{"compound": "Mo2SSe3", "space_group": "Pmn21, No. 31", "method": "r²SCAN+D3(BJ)", "ΔE vs. P21/m order [meV per atom]": 0.284}